PbSn5Se2S4 [C2] / LDA (remark: doubtful: it includes the strain energy of another functional's geometry) / energy of formation -0.5 eV/atom
Hf₃Zr₂S₉Te, Bi atom occupying a S lattice site (BiS) (site 3 of 9) in a sheet, substitution level 1/18 / HLE17 / calculated gap between filled and empty levels 0.000 eV
Zr₄CoNi (1 0 0) [No. 97], 6.3 Å slab / PBEsol / calculated band gap 0.0 eV
Ga₂Ge₂O₇ [No. 14] / r2SCAN / mean electron mass 0.31 m_e
Ca2MgAu4Ga3 [P-4m2], Cu substituting for Au (site 1 of 3), 1 in 16 / r2SCAN / lattice constant a 4.325 Å / lattice constant c 10.97 Å / mean distance from the doped site to its 4 nearest neighbours 2.486 Å / change in volume per atom -0.938 %
Ba4Cu3 [C2/m] / r2SCAN / density 4.605 g/cm³ / mean distance to the nearest neighbour 2.856 Å / lattice constant a 15.20 Å / lattice constant b 4.944 Å / lattice constant c 8.310 Å / β of the conventional cell 121.3 °
SbInSeTe2 [R3m], sheet, 1 layer / LDA (VWN) / calculated smallest direct gap 0.605 eV
GeSi2 [P-4m2], neutral Ge-on-Si antisite (site 4 of 5), 48-atom cell / DD-RSH-CAM / calculated widest gap near the Fermi level 0.910 eV / calculated gap between filled and empty levels 0.910 eV
scandium oxybromide [No. 59], 2D slab, 1L / SCAN+rVV10 / ionization energy 7.6 eV
Ir₂As₂TeSe [No. 4] / AM05 / median energy of the optical transitions 3.502 eV
Nb2W4Mo3 [P-3m1] / PET-OMAD-S (machine-learned potential) / lowest optical phonon at the zone centre (negative if imaginary) 102.8 cm⁻¹
Sc₃SiN, film, in (100) orientation,, slab thickness of about 9 Å, indexed in the ordered cell, Sc atoms nearest the surface replaced with In / HSE06 / work function 3.9 eV